Calculated properties

Ca2YAsSe2 (Immm) was studied in r²SCAN+rVV10, where its cell volume per atom equals 25.4 Å^3/atom. Within r²SCAN+rVV10, Li2BiSbSeS3 (R3m) is found to have a ΔHf of -0.80 eV per atom. CsSi2 (P-3m1) was studied in optB86b-vdW, where its crystal density equals 3.69 g/cm³, its E_hull (compound itself excluded from the hull) equals 78 meV per atom and its electronic density of states at the Fermi level N(EF) equals 0.34 per eV per atom. NbSbO5 (P-1) (temperature: 300) was studied in HSE, where its largest eigenvalue of the κl tensor at room temperature (HSE06 + BTE) equals 18.32 W m-1 K-1, its average lattice thermal conductivity without isotope scattering at room temperature from the Boltzmann transport equation using HSE06 equals 14.45 W m-1 K-1, its fraction of the scattering of heat-carrying phonons arising from four-phonon (4ph) processes in an HSE06 Boltzmann transport calculation at room temperature equals 3.0 %, its phonon mean-free-path at a normalised accumulated thermal conductivity of 0.5 at room temperature (Peierls–Boltzmann equation, HSE06) equals 67.2 nm, its phonon thermal conductivity along a at room temperature from the BTE with HSE06 force constants equals 14.50 W m-1 K-1 and its HSE06 phonon thermal conductivity in the b direction at room temperature from Boltzmann transport theory equals 16.94 W m-1 K-1. Within r²SCAN+rVV10, BeIrSbSe2 (Pca21) is found to have a total magnetic moment per atom of 0.00 μ_B/atom. Y2O(TeO3)2 (P42/ncm) was studied in r²SCAN, where its ΔHf equals -2.43 eV per atom. AtBr (Pnma) was studied in HSE06+D3 (remark: with spin-orbit coupling), where its E_hull (compound itself excluded from the hull) equals 55 meV per atom. Within GGA-PBEsol, PaAuSn (P63/mmc) (remark: the magnetic order is undecided) is found to have a total magnetic moment per atom of 0.00 μ_B/atom. Cs6Pt7Ge7 (P-6) was studied in r²SCAN, where its Ep,mid/Ep,max of the three principal plasma energies equals 1, its total solar absorptance of a smooth, flat surface equals 50 %, its visible light transmission (VLT) at 10 nm film thickness equals 60 %, its negative of the ratio of the real to the imaginary part of the permittivity at 633 nm equals 0.46, its optical reflectance for 633 nm light equals 47 % and its polarization-dependent reflectance difference (633 nm) equals 45 points. ZrGe2O6 (P-31m) was studied in r²SCAN, where its bulk modulus B0 equals 236 GPa. Li2Si2O5 (Imm2) was studied in HSE, where its theoretical E_gap equals 6.42 eV. Within r²SCAN, HfZr3N4 (P-3m1) is found to have a theoretical E_gap of 0.00 eV.